Calculated properties

According to PBE+D3(BJ), a nanosheet of Bi₂STe₂ (two layers, turned 180°, Te over Te) has a VBM depth below vacuum of 5.19 eV.
According to HSE06, a nanosheet of SSeW (two layers, turned 180°, S over W) (remark: doubtful) has a VBM depth below vacuum of 4.74 eV.
At the rev-vdW-DF2 level, a sheet of MoS2 (two layers, parallel, S over S) shows a VBM depth below vacuum of 5.91 eV.
According to optB88-vdW, a sheet of InGaO2 (two layers, turned 180°, O over a hollow) (remark: doubtful) has a VBM depth below vacuum of 7.66 eV.
According to r²SCAN, a nanosheet of titanium sulfide TiS₂ has a VBM depth below vacuum of 5.93 eV.
At the HSE06 level, a nanosheet of BiSbTe₃ (two layers, turned 180°, Te over Te) (remark: doubtful) shows a VBM depth below vacuum of 5.13 eV.
At the revPBE+D3(BJ) level, a sheet of GaSe (two layers, turned 180°, Se over Ga) shows a VBM depth below vacuum of 5.41 eV.
According to r²SCAN+D3(BJ), a sheet of GaS (two layers, parallel, S over S) has a VBM depth below vacuum of 6.37 eV.
At the LDA level, a nanosheet of STeW (two layers, turned 180°, S over W) (remark: doubtful) shows a VBM depth below vacuum of 3.45 eV.
At the PBE level, a nanosheet of PbSb₂Te₄ shows a VBM depth below vacuum of 5.12 eV.
According to r²SCAN, a nanosheet of AsSbSe₂Te (two layers, parallel, Se over Se) (remark: doubtful) has a VBM depth below vacuum of 5.50 eV.
At the r²SCAN level, a nanosheet of molybdenum selenide MoSe₂ shows a VBM depth below vacuum of 5.49 eV.
According to LDA, a nanosheet of Bi₂Se₂Te (two layers, turned 180°, Se over Se) has a VBM depth below vacuum of 5.87 eV.
According to PBE+D3(BJ), a nanosheet of ordered GaTe₀.₅Se₀.₅ (two layers, turned 180°, Se over Ga) (remark: doubtful) has a VBM depth below vacuum of 4.82 eV.
According to LDA, a nanosheet of gallium telluride GaTe (two layers, parallel, Te over a hollow) (remark: doubtful) has a VBM depth below vacuum of 5.05 eV.
According to PBE+D3(BJ), a nanosheet of calcium chloride CaCl₂ (two layers, turned 180°, Cl over Cl) has a VBM depth below vacuum of 8.07 eV.
At the PBE level, a nanosheet of nickel bromide NiBr₂ (two layers, turned 180°, Br over Br) shows a VBM depth below vacuum of 5.89 eV.
According to optB86b-vdW, a nanosheet of indium selenide InSe (two layers, turned 180°, Se over Se) has a VBM depth below vacuum of 5.90 eV.
At the HSE06@PBE level, a nanosheet of indium sulfide InS (two layers, parallel, S over In) shows a VBM depth below vacuum of 6.56 eV.
According to optB88-vdW, a nanosheet of BiSbSnTe₄ (remark: doubtful) has a VBM depth below vacuum of 5.37 eV.
At the HSE06 level, a nanosheet of BiScSe₂Te (two layers, parallel, Te over Sc) (remark: doubtful) shows a VBM depth below vacuum of 6.58 eV.
According to PBE+D3, a nanosheet of InSbTe₃ (two layers, parallel, Te over a deeper Te) (remark: doubtful) has a VBM depth below vacuum of 4.27 eV.
According to PBE+D3(BJ), a nanosheet of SeTeW (remark: doubtful) has a VBM depth below vacuum of 5.25 eV.
At the HSE06@PBE level, a nanosheet of GaInSeTe (two layers, turned 180°, Se over a hollow) (remark: doubtful) shows a VBM depth below vacuum of 5.08 eV.
At the rev-vdW-DF2 level, a nanosheet of Sb₂SnTe₄ (two layers, turned 180°, Te over Te) shows a VBM depth below vacuum of 5.01 eV.
According to HSE06@PBE, a sheet of Sb2SeTe2 (two layers, parallel, Te over Se) (remark: doubtful) has a VBM depth below vacuum of 5.39 eV.
According to LDA+SOC, a nanosheet of SbScSe₂Te (remark: doubtful) has a VBM depth below vacuum of 4.64 eV.
At the r²SCAN level, a nanosheet of Bi₂SeTe₂ (two layers, parallel, Te over Se) shows a VBM depth below vacuum of 5.21 eV.
According to PBE+D3(BJ), a nanosheet of hafnium selenide HfSe₂ has a VBM depth below vacuum of 6.34 eV.
At the HSE06@PBE level, a sheet of WSe2 (two layers, turned 180°, Se over W) shows a VBM depth below vacuum of 5.21 eV.
At the PBE+D3(BJ) level, a nanosheet of Bi₂SSe₂ shows a VBM depth below vacuum of 5.97 eV.
At the LDA level, a nanosheet of PtSSe (two layers, parallel, Se over Se) (remark: doubtful) shows a VBM depth below vacuum of 5.90 eV.